Calculated properties

With HSE, we obtain for a Si vacancy near the Al₂O₃/Si(001) interface (3.0 Å into the Si from interface 2, the lower (001) face of Si against Al2O3, at a site bonded to 4 Si) (remark: one site in one model; includes a wider rearrangement of the stack; a broken-symmetry spin state; this method missed its lab check) a U_eff (q = -1) of 0.12 eV.

Calculations on the O_C defect near the polar-face SiO₂/4H-SiC interface (3.6 Å into the 4H-SiC from interface 2, the C face, (000-1), of 4H-SiC against SiO2, at a site bonded to 4 Si) with TASK (remark: one site in one model; the same calculation in HSE06 missed its lab check) yield a U_eff (q = +1) of -0.91 eV.

Calculations on V_Al near the Al₂O₃/Al₀.₂₅Ga₀.₇₅N(0001) interface (0.8 Å into the Al0.25Ga0.75N from interface 1, the Ga face, (0001), of Al0.25Ga0.75N against Al2O3, at a site bonded to 3 N + 1 O) with TASK (remark: one site in one model; a broken-symmetry spin state; the same calculation in HSE06 missed its lab check) yield a U_eff (q = -1) of 0.73 eV.

With HSE06 (relaxed in HSE06), we obtain for one N atom replacing one O atom in amorphous In-Ga-Zn oxide (In:Ga:Zn atomic ratio 2:3:1) (mean over sites) (remark: a learned potential made the glass; not checked against measurements, and a related check on crystals missed) an effective electron correlation energy (U) of -0.36 eV.

With HISS, we obtain for a Si-site vacancy close to the interface of a HfO₂/SiO₂ bilayer on Si(001) (7.2 Å into the Si from interface 1, the upper (001) face of Si against SiO2, at a site bonded to 4 Si) (remark: one site in one model; a nearby site is lower; a lower state of another sort isn't counted; the same calculation in HSE06 missed its lab check) a U_eff (q = +1) of 0.58 eV.

Calculations on Mo at the Si site near the interface of a-SiO₂ on ML MoS₂ (3.1 Å into the amorphous SiO2 from interface 2, at a site bonded to 4 O) with TASK (remark: one site in one model; includes a wider rearrangement of the stack; the defect moves or rebonds away from this site; not converged with the cell's size; the same calculation in HSE06 missed its lab check) yield a U_eff (q = 0) of 2.36 eV.

With r²SCAN, we obtain for interstitial H near the interface of Al2O3 on Ge(001) (0.5 Å into the amorphous Al2O3 from interface 2, the lower (001) face of Ge against Al2O3, bonded to 1 O at charge +1, bonded to 1 O at charge -1) (remark: one site in one model; the H stays a proton, with its electrons on the stack's own atoms; not converged with the cell's size; the same calculation in HSE06 missed its lab check) a U_eff (q = 0) of -2.06 eV.

Calculations on interstitial O in amorphous In-Ga-Zn oxide (In:Ga:Zn = 5:1:6) (at a site where it rests at charge 0 as a peroxide ion, with O bonded to In at 2.17 Å, Zn at 2.21 Å, In at 2.55 Å, and O bonded to In at 2.13 Å, In at 2.38 Å, In at 2.41 Å) with DD-PBE0 (remark: a learned potential made the glass; not checked against measurements, and a related check on crystals missed; a single hole may be bound too weakly; one site in one model; a lower form of another sort isn't counted) yield an effective electron correlation energy (U) of -1.34 eV.